First-principles data

Q: What does r2SCAN on HSE06 geometries give for the O_i–P_C center in 4H-silicon carbide (4H polytype, charge 0, spin 1/2, on the quasi-cubic site of C, about C1 symmetry, nucleus: C with 4 Si at 1.87 to 1.89 Å, 4.44 Å from the atom with the most spin) (remark: this charge is never the stable one; probably depends on the cell's size; sensitive to the k-mesh; in a test radical the isotropic part was over 25% off the all-electron value)?
A: The carbon-13 contact hyperfine coupling is 38.8 MHz and the dipolar ¹³C hyperfine coupling constant T (A∥ = a_iso + 2T) is 0.64 MHz.

Task: estimate the r2SCAN on HSE06 geometries result for the B_C–Al_C center in diamond (carbon) (charge -1, spin 1/2, about C3v symmetry, nucleus: C with 3 C at 1.50 to 1.51 Å and 1 Al at 1.78 Å, 2.98 Å from the atom with the most spin, mean of 3 alike) (remark: in a test radical the isotropic part was over 25% off the all-electron value).
Answer: carbon-13 contact hyperfine coupling 10.6 MHz and dipolar ¹³C hyperfine coupling constant T (A∥ = a_iso + 2T) 3.24 MHz